DFT results

DFT-PBEsol predicts that a Zn<sub>Ag</sub> center in Hf<sub>2</sub>AgCu (P4mm, No. 99) (1/8 substitution) has a substitution energy of 0.02 eV.
HSE12s predicts that the (001) surface of YHfSb (P4/nmm) (8.1 Å film) (remark: doubtful: it includes the strain energy of another functional's geometry) has a surface energy of 0.90 J/m².
DFT-r2SCAN gives a Bi<sub>i</sub><sup>×</sup> center in ScZrBi (I4/mmm, No. 139) (30-atom supercell, referenced to the pure elements) a defect formation energy of 2.72 eV.
PBEsol+DMFT predicts that a Va<sub>V</sub><sup>×</sup> center (site 3 of 3) in KV<sub>5</sub>S<sub>8</sub> (C2/m, No. 12) (28-atom supercell) has a largest lasting moment of a d shell in the paramagnet of 1.464 μB and a largest instantaneous moment of a d shell of 2.207 μB.
DFT-r2SCAN predicts that Hf<sub>2</sub>Zr<sub>2</sub>TiN<sub>5</sub>(1 1 0) (I4mm, No. 107) (6.7 Å thick film) has a density of states within about 0.2 eV of the Fermi level of 0.359 states/eV per atom.
DFT (LDA) gives a Pd<sub>Si</sub> center in diiron silicide (P-3m1, No. 164) (1/12 substitution) (remark: doubtful: it includes the strain energy of another functional's geometry) a substitution energy of 2.55 eV.
DFT-r2SCAN predicts that D0a AlCu<sub>3</sub> has a volume of 12.1 Å³ per atom.
HSEsol gives orthorhombic gadolinium fluoride(0 1 0) (10.4 Å thick film) a largest spin moment on one atom of 6.943 μB.
SCAN+rVV10 predicts that Cs<sub>3</sub>H<sub>2</sub>F(0 0 1) (Immm, No. 71) (19.6 Å thick film) has an electron affinity of 0.56 eV.
DFT-PBEsol gives a S<sub>Hg</sub><sup>×</sup> center (site 2 of 2) in CdHg<sub>3</sub>S<sub>2</sub>Te<sub>2</sub> (Amm2, No. 38) (32-atom supercell, referenced to the pure elements) a defect formation energy of 1.59 eV.
r2SCAN+rVV10 gives Fe11Co5 (P4/mmm) a density of states within about 0.4 eV of the Fermi level of 0.369 states/eV per atom, a spin polarisation near the Fermi level of -27.47 % and a largest spin moment on one atom of 2.917 μB.
DFT (LDA) predicts that a H<sub>i</sub><sup>×</sup> center in NbVI<sub>6</sub> (P-31m, No. 162) (24-atom supercell) (remark: doubtful: the moment doesn't fit the electron count, so bands are partly filled on this k-mesh) has a net spin moment of the cell of 7.641 μB and a largest spin moment on one atom of 2.123 μB.